First-principles data

| Compound | Case | Method | Remark | Result |
|---|---|---|---|---|
| hydroxylated monoclinic HfO2(001), with 7.6 bridging OH per nm² | band of the rock of CH3 bonded to Si (the highest in wavenumber of 3 such; 3 modes per cell) at the reacting site after the step O-H* + SiMe3(NMe2) → O-SiMe3* + HNMe2, 1.1 nm² cell | rev-vdW-DF2 | not checked against measurements; the product may have lower forms | IR intensity per cell with the field normal to the surface 25 km/mol |
| bare AlN(10-10) | band of the antisymmetric deformation of CH3 bonded to Al and Si (mixed with the antisymmetric deformation of CH3 bonded to Si; 2 modes per cell) at the reacting site after the step SiMe3(NMe2) → SiMe3* + NMe2*, 0.9 nm² per periodic cell | rev-vdW-DF2 | not checked against measurements; the product may have lower forms | IR intensity per cell with the field normal to the surface 2.4 km/mol |
| Si(110) slab with H atoms on the remaining surface sites | band of the Si-H stretch of SiH bonded to three Si (2 modes per cell) at the reacting site after the step SiH2Cl* → SiH* + HCl(g) (at two bonded surface atoms (Si-SiH2Cl and Si-H)), 1.3 nm² per periodic cell | PBEsol | not checked against measurements; the product may have lower forms | IR intensity per cell with the field normal to the surface 7.5 km/mol |
| α-cristobalite SiO2(101) with 4.9 NH2 per nm² | band of the Si-N stretch of NH2 bonded to Si (mixed with the motion of the slab's own bonds; rock of NH2 bonded to Si; 2 modes per cell) at the reacting site before the step N-H* + HfCl4 → N-HfCl3* + HCl, 1.6 nm² cell | PBEsol | not checked against measurements; one of several forms of this termination; rough, from few k-points | sum of the two in-plane components of the infrared intensity per cell 68 km/mol |
| Ge(100)-(2×1), with one OH and one H on each dimer, and every OH on the same side of the row | band of the skeletal bend at Ge bonded to three Ge and O (mixed with the Hf-O stretch of OH bonded to Ge and Hf; antisymmetric Hf-Cl stretch of Cl bonded to Hf; one mode per cell) at the reacting site after the step O-H* + HfCl4 → O-HfCl3* + HCl, 1.3 nm² cell | PBEsol | not checked against measurements; the product may have lower forms; rough, from few k-points | sum of the two in-plane components of the infrared intensity per cell 110 km/mol |
| β-Si$_{3}$N$_{4}$(0001) with NH$_{2}$ and NH coverages of 6.0 and 6.0 nm⁻² | band of the rock of NH2 bonded to N (mixed with the bend of NH bonded to Mo and N; one mode per cell) at the reacting site after the step N-MoF5* + N2H4 → N-MoF4(NHNH2)* + HF (earlier: MoF6 binds at N-H and loses F as HF; one surface proton had also moved), 1.5 nm² per periodic cell | r²SCAN+rVV10 | not checked against measurements; the product may have lower forms | IR intensity per cell with the field normal to the surface 18 km/mol |
| hydroxylated alpha-Al$_{2}$O$_{3}$ (0001) carrying 15.3 × 10¹⁴ bridging OH/cm² | band of the O-H stretch of weakly hydrogen-bonded OH bonded to two Al (3 modes per cell) at the reacting site before the step O-H* + O-HfCl3* → (O)2HfCl2* + HCl (earlier: HfCl4 binds at O-H and loses Cl as HCl), 1.4 nm² per periodic cell | PBEsol | not checked against measurements; rough, from few k-points | sum of the two in-plane components of the infrared intensity per cell 560 km/mol |